HSE06 at r2SCAN's lattice predicts that Al on Si's site next to Ga on Si's site in α-quartz SiO2 (P3221) (charge -1, C1 symmetry) has an average Al–O bond length over 3 bonds to the defect Al of 1.703 Å.